| crystal | system | method | remark | result |
|---|---|---|---|---|
| diamond (carbon) | Pt at a substitutional site (Pt_C), charge -2, spin 1, about C3v symmetry, nucleus: C with 4 C at 1.51 to 1.56 Å, 3.86 Å from the atom with the most spin, mean of 3 alike | DD-PBE0 on HSE06 geometries | the ground state is unsure | isotropic ¹³C hyperfine coupling a 7.64 MHz; axial ¹³C hyperfine coupling b (A∥ = a + 2b) 0.65 MHz; net spin on the atom (in its Voronoi cell) 0.009 electrons |
| GeS₂ (amorphous) | reaction Ge-S + HBr → Ge-Br + H-S of one molecule with one Ge-S bond, attack at the Ge of one GeS3 unit, 2.14 Å bond picked for low final-state energy, leaving S shared by 2 Ge with a bridging angle of 104° | r2SCAN+rVV10 | a learned potential made the glass; the molecule splits at another bond first; the attacked bond doesn't fully break | zero-point correction to the reaction energy (from the free gas and the empty glass) 0.08 eV |
| H_fcc/Ru(0001) at θ_H = 1 | C atom (in a molecule with no bond to the surface; bonded to 3 H and N; one of 4 alike) of intact adsorbed SiMe2(NMe2)2, areal coverage of 0.99 per square nanometer | RPBE ΔSCF on r2SCAN+rVV10 geometries | its lab check passed, but had no case like this; at best metastable, as a reacted form is lower | core-level C 1s binding energy (from the Fermi level, calibrated to one measured line) 285.28 eV |
| a-Al₂O₃ (7.2 OH/nm²) | C atom (in C12H31MoN4; bonded to 3 H and N; C-N 1.46 Å; one of 3 alike) of reacted Mo(NtBu)2(NMe2)2 (turned into C12H31MoN4 (with H from the slab, on O)), areal coverage of 0.45 per square nanometer | HSE06 ΔSCF on r2SCAN+rVV10 geometries | its lab check passed, but had no case like this; one small patch, and a learned potential made the glass; the surface is metastable, as it has a lower form; other products may be lower | core-level C 1s binding energy (from the vacuum level of the adsorbate-free surface, calibrated to one measured line) 290.63 eV |